Computed values

compound; symmetry; case; functional; remark; result
a Ga dangling bond (backed by three N) with Ge in place of the Ga near the interface of SiO2 on the polar faces of GaN; -; 0.6 Å into the GaN from interface 1, the Ga face, (0001), of GaN against SiO2; TASK; "one site in one model; one charge is only metastable; the carrier is trapped on other atoms nearby; the same calculation in HSE06 missed its lab check"; (-1/-2) charge transition level above the VBM of GaN 3.72 eV
sixfold-coordinated site on GaF3(01-12); -; reaction Ga(Me2amd)2* + F* + H(Me2amd)(g) → Ga(Me2amd)3* + HF(g) (Me2amd = N,N'-dimethylacetamidinate) at a top Ga atom (originally bonded to 6 F), surface unit cell of 2.01 nm²; r2SCAN+rVV10; "not checked against measurements; a state may be metastable"; ΔE of ligand uptake 1.05 eV
gaseous SnHMe3; -; name: hydridotrimethyltin; binary-encounter-Bethe (BEB) theory on G0W0 levels//ωB97X-D3(BJ); not checked against measurements; "electron-impact TICS at 12 eV 0.673 Å²; electron-impact TICS at 15 eV 2.29 Å²; electron-impact TICS at 20 eV 5.97 Å²; electron-impact TICS at 30 eV 10.8 Å²; electron-impact TICS at 50 eV 14.1 Å²; electron-impact TICS at 70 eV 14.5 Å²"
4H-CSi; -; S_Si, 4H polytype, charge 0, Cs symmetry, local vibrational mode: the 2nd highest of 4 found about its light atoms, mostly of atoms other than the defect's S, in a phonon gap; DFT (r2SCAN); its lab check passed, but had no case like this; harmonic isotope shift for ³²S → ³⁴S at the S atom of the defect -1.9 cm⁻¹
MgSe2Zn; #115; Rh_Mg, ordered alloy; r2SCAN+rVV10; -; "Bader charge on Rh for defect charge state q = +2 0.41 e; Bader charge on Rh for defect charge state q = +1 0.43 e; Bader charge on Rh for defect charge state q = 0 0.44 e; Bader charge on Rh for defect charge state q = -1 0.22 e"
amorphous SiO2 of low density; -; reaction Si-O + H2 → Si-H + H-O of one molecule with one Si-O bond, at one 1.64 Å bond picked for a low product, with the attacked Si bonded to 4 O, and the leaving O to 2 Si at an angle of 134° to the bond; r2SCAN+rVV10; "this method missed its lab check on reaction energies; the glass is a bond-switching model"; energy of the product minus that of the free molecule plus the empty glass 0.42 eV
W adatom at a close-packed Rh(100) step; -; -; DFT-PBEsol; the adatom is metastable, as it's lower once it enters or rearranges the surface; energy at the lower step edge relative to the terrace -0.444 eV
an interstitial N2 molecule in amorphous InGaZnO4 of low density (5.53 g/cm³); -; mean over sites beside voids; HISS + transition-state theory with r2SCAN prefactors; "a learned potential made the glass; not checked against measurements; a lower hop is often missed; one hop doesn't show how mobile it is"; "log10 of the lowest-barrier hop's rate per second, charge 0, N2 moving to another site, at 100 °C -14.6; log10 of the lowest-barrier hop's rate per second, charge 0, N2 moving to another site, at 250 °C -7.2; log10 of the lowest-barrier hop's rate per second, charge 0, N2 moving to another site, at 400 °C -3.1"
F-covered Mo(100) surface; -; F coverage of 10.1 atoms/nm²; BEEF-vdW on rescaled rev-vdW-DF2 geometries; the same calculation in rev-vdW-DF2 missed its lab check on pure metals; integral adsorption energy per F atom relative to gaseous HF − ½ H2, negative if exothermic -1.56 eV
Si40C44H60 model of a-SiC:H at 42 at% H; -; reaction Si-H + H2S → Si-SH + H2 of one molecule with one Si-H bond, search over bonds of this kind, lowest result; rev-vdW-DF2 on r2SCAN+rVV10 geometries; "the same calculation in r2SCAN+rVV10 missed its lab check on reaction energies; the glass is a bond-switching model"; E(reacted glass) + E(gas-phase by-product) − E(pristine glass) − E(gas-phase reactant) -0.75 eV
initially bare (110)-oriented rutile GeO2 after replacement of 1.9 × 10¹⁴ O atoms/cm² with 2 Br per atom removed; -; reaction O(surface) + Br2(g) → 2 Br(surface) + 1/2 O2(g), surface unit cell of 1.07 nm²; RPBE//r2SCAN+rVV10; "not checked against measurements; sensitive to the slab's thickness"; avg. reaction energy, zero to current coverage 1.00 eV
Ga at the As site near the GaAs(110) interface with HfO2 on top; -; 5.2 Å deep in GaAs, measured from interface 1 (upper (110) face of GaAs against HfO2), 4 Ga neighbours; hybrid DFT (HSE06); "one site in one model; this method missed its lab check"; isotropic hyperfine coupling constant A_iso of the 69Ga nucleus with the most spin density, charge state +1 -117.8 MHz
additional N atom in a-W2C; -; for 50% equilibrium filling of the most stable site under ideal N2 gas, averaged over the simulated samples; DFT (r2SCAN); "not checked against measurements; a most stable site has a host atom moved to another place, and a lower one may have been missed; a learned potential made the glass"; "base-10 logarithm of the gas pressure in bar at 25 °C -30.8; base-10 logarithm of the gas pressure in bar at 100 °C -22.7; base-10 logarithm of the gas pressure in bar at 400 °C -8.5"
Zn2SnO4 (P4122) with 12.5% Ga substitution for Zn (3.1×10²¹ cm⁻³); -; neutral dopant in a periodic supercell, site coordinated by 6 O, undoped r2SCAN lattice parameters, site symmetry 2, without SOC; DFT (r2SCAN); "not checked against measurements; another form is close in energy, and other methods may prefer it; the valence band edge is ill-defined"; "shift caused by doping in the lowest of the levels split from the top of the valence band -1.136 eV; spectral weight (SW) of the lowest of the levels split from the top of the valence band 16 %; dopant-induced energy shift of the second-lowest-lying state split from the valence-band edge -0.094 eV; spectral weight in the next-to-lowest level arising from valence band edge splitting 49 %; ΔE on doping of the third-lowest level into which the VB edge splits 0.050 eV; weight of the third-lowest level split from the VBM 26 %"
O-site N near the a-Al2O3/a-InGaZnO4 interface; -; depth in a-InGaZnO4 = 0.2 Å, relative to interface 1; TASK; "one site in one model; one charge is only metastable; includes a wider rearrangement of the stack; an unsure charge correction; its depth differs with its charge; the same calculation in HSE06 missed its lab check"; Et − Ev (+6/+5), a-InGaZnO4 -2.58 eV
cubic GaAl₃P₄; P4̄3m, No. 215; Bi on the Al site, ordered alloy; DD-RSH-CAM; -; "shortest Bi–P bond length, q = +2 2.56 Å; displacement of Bi from the lattice site in charge state +2 0.00 Å; shortest Bi–P bond length, q = +1 2.63 Å; displacement of Bi from the lattice site in charge state +1 0.00 Å"